Q: What does HSE06 give for C on O's site in MgO in Fm-3m (charge +2, spin 1, about C2v symmetry, nucleus: Mg with 6 O at 2.02 to 2.38 Å, 3.18 Å from the atom with the most spin, mean of 2 alike) (remark: this charge is never the stable one; the isotropic part lacks core polarization)?
A: The isotropic part of the ²⁵Mg hyperfine tensor is -0.78 MHz and the axial component b of the ²⁵Mg hyperfine tensor (A∥ = A_iso + 2b) is -0.20 MHz.